DFT results

ordered AgGa₀.₅Al₀.₅ in Pmm2 by r²SCAN → reflection dip wavelength λ_dip 520 nm, dip reflectance 71 %
BaTa3Se6 in P63/mcm by r2SCAN+rVV10 → reflection dip wavelength λ_dip 490 nm, dip reflectance 30 %
ZrRu₅Ga₄ in P4/mmm by r²SCAN → reflection dip wavelength λ_dip 720 nm, dip reflectance 37 %
ScPd₃Au₄ in Immm by r²SCAN → reflection dip wavelength λ_dip 720 nm, dip reflectance 53 %
Y2As in Cmcm by r2SCAN+rVV10 → reflection dip wavelength λ_dip 480 nm, dip reflectance 29 %
SrAmVO4 in I4mm by r2SCAN+U → reflection dip wavelength λ_dip 700 nm, dip reflectance 3 %
ScMg₂Al in Pmmm by r²SCAN → reflection dip wavelength λ_dip 390 nm, dip reflectance 50 %
InHfSe2 in R3m by r2SCAN+rVV10 → reflection dip wavelength λ_dip 680 nm, dip reflectance 19 %
WMnP₂ in P6₃/mmc by r²SCAN → reflection dip wavelength λ_dip 690 nm, dip reflectance 46 %
Ta₆RhAu in Pm3̄ by r²SCAN → reflection dip wavelength λ_dip 650 nm, dip reflectance 63 %
Zr3Ru2In in P4/mmm by r²SCAN → reflection dip wavelength λ_dip 400 nm, dip reflectance 47 %
NbRh₂Au in Pmmn by r²SCAN → reflection dip wavelength λ_dip 540 nm, dip reflectance 57 %
Mg₃NbRh₄ in I4/mmm by r²SCAN → reflection dip wavelength λ_dip 420 nm, dip reflectance 50 %
MgIr2Sn in Fm-3m by r²SCAN → reflection dip wavelength λ_dip 580 nm, dip reflectance 46 %
MgCu₄In in F4̄3m by r²SCAN → reflection dip wavelength λ_dip 720 nm, dip reflectance 47 %
AgPtO₃ in Fd3̄m by r²SCAN → reflection dip wavelength λ_dip 620 nm, dip reflectance 15 %
Sr4Pd3Bi8 in P-4m2 by r2SCAN+rVV10 → reflection dip wavelength λ_dip 420 nm, dip reflectance 27 %
La₄Cu₃Bi₈ in P4̄m2 by r2SCAN+rVV10 → reflection dip wavelength λ_dip 680 nm, dip reflectance 44 %
Zr₄AuGeC₂ in P6̄m2 by r²SCAN → reflection dip wavelength λ_dip 650 nm, dip reflectance 41 %
Ca₃Pt₂P₃ in Cmcm by r²SCAN → reflection dip wavelength λ_dip 610 nm, dip reflectance 34 %
Y₄RhAl in F4̄3m by r²SCAN → reflection dip wavelength λ_dip 630 nm, dip reflectance 47 %
CrSi in P4/nmm by r²SCAN → reflection dip wavelength λ_dip 440 nm, dip reflectance 41 %
CaIr₂GaP in P4/nmm by r²SCAN → reflection dip wavelength λ_dip 530 nm, dip reflectance 45 %
Sr₂AuZn₃Sn₄ in P4̄m2 by r²SCAN → reflection dip wavelength λ_dip 720 nm, dip reflectance 50 %
YPd2Ga2 in I4/mmm by r²SCAN → reflection dip wavelength λ_dip 440 nm, dip reflectance 39 %
Ca₄Bi₂N in I4/mmm by r2SCAN+rVV10 → reflection dip wavelength λ_dip 690 nm, dip reflectance 5 %
TiFePdGa in F4̄3m by r²SCAN → reflection dip wavelength λ_dip 670 nm, dip reflectance 48 %
Cu₃Au₂Zn₆ in Imm2 by r²SCAN → reflection dip wavelength λ_dip 440 nm, dip reflectance 54 %
CeNi₄PdH₇ in F4̄3m by r²SCAN → reflection dip wavelength λ_dip 420 nm, dip reflectance 33 %
Y2Pt4ZnGe3 in P-4m2 by r²SCAN → reflection dip wavelength λ_dip 410 nm, dip reflectance 36 %
SrCaSi2 in Amm2 by r²SCAN → reflection dip wavelength λ_dip 740 nm, dip reflectance 28 %
Ca₄In₂N in I4₁/amd by r²SCAN → reflection dip wavelength λ_dip 530 nm, dip reflectance 44 %